Calculated properties

According to DFT-r2SCAN, As3 Lu7 Se6 [P-31m] (elements: metals) has an energy of the cheapest swap of two unlike atoms of 11.09 eV.
At the r²SCAN+rVV10 level, B36 N36 Ni1 [P3m1] shows a calculated band gap of 2.60 eV.